Crystal & Symmetry & Case & Method & Result & experiment \\
\hline
Y2Re2C3 & C2/m, no. 12 & - & r2SCAN, from the Fermi surface & directionally averaged Drude plasma energy 3.35 eV & - \\
MgSn4Te5 & P3m1, no. 156 & - & DFT (r2SCAN) & atomic volume 34 Å³ per atom & - \\
Y3NiC4 & Immm, no. 71 & - & DFT (r2SCAN) & solar-weighted absorptance of a planar surface 55 %; −ε_1/ε_2 at 633 nm 0.00; reflectance at 633 nm 42 %; luminous transmittance T_lum at a film thickness of 10 nm 44 % & - \\
Cs4MnZr2Cl12 & R-3m, no. 166 & - & a learned potential, at 300 K with vibrations, on a structure that the potential relaxed and DFT didn't & mean atomic volume at T = 300 K from a machine-learned force field with lattice vibrations 30.15 Å³ per atom & - \\
Ba2YPaO6 & Fm-3m, no. 225 & - & DFT (r2SCAN) & net spin moment 0.0 Bohr magnetons per atom & - \\
YNi2Be2C & I4/mmm & - & DFT (r2SCAN) & ΔH_f -0.2 eV atom⁻¹ & - \\
BeNb2O4 & Pm, no. 6 & - & DFT (r2SCAN) & calculated direct band gap 1.55 eV & - \\
ScZrHg & I4mm, no. 107 & - & DFT (PBEsol) & ρ(300 K) 37 μΩ cm & - \\
rhombohedral bismuth(III) telluride & - & - & rev-vdW-DF2 & ρ 7.56 g/cc; energy above the lowest-energy combination of other phases -46 meV per atom & density = 7.856 g/cm³ \\
LiMoBeB3 & P3m1 & - & a learned potential, which relaxed it where DFT didn't & MLFF-relaxed volume 9.44 Å³ per atom; ML-potential formation energy at its own relaxed geometry -0.102 eV atom⁻¹; energy above hull after MLIP-only relaxation 200 meV per atom & - \\
cubic K2Sn2O3 & - & temperature: 300 & Boltzmann equation in PET-MAD, on a structure that the potential relaxed and DFT didn't & MLIP-BTE ⟨κ_lat⟩ at 300 K 1.20 W m⁻¹ K⁻¹; κ_ph at 300 K along the most thermally conductive direction, from the BTE using a machine learning potential (MLP) 1.20 W m⁻¹ K⁻¹; LTC in the most thermally resistive direction at 300 K from the phonon Boltzmann equation with MLIP force constants 1.20 W m⁻¹ K⁻¹; max/min LTC anisotropy at 300 K (MLIP-BTE) 1.00; average isotopically pure lattice thermal conductivity at 300 K (BTE, machine-learning potential) 1.20 W m⁻¹ K⁻¹; average phonon linewidth-to-frequency ratio at 300 K from the Boltzmann transport equation with a machine-learned interatomic potential 5.6 % & - \\
Ti3GaB2 & R3m & - & DFT (r2SCAN) & atomic volume 13 Å³ per atom & - \\
CaNiF6 & R-3, no. 148 & - & r2SCAN+U & atomic volume 13 Å³ per atom & - \\
Cs2Hg3I8 & Cm, no. 8 & - & r2SCAN+rVV10 & calculated VBM–CBM gap 2.1 eV & - \\
HgAsO3 & P-31m, no. 162 & - & DFT (r2SCAN) & atomic volume 16 Å³ per atom & - \\
Na2LiGa3I12 & P21/c, no. 14 & - & r2SCAN+rVV10 & atomic volume 38 Å³ per atom & - \\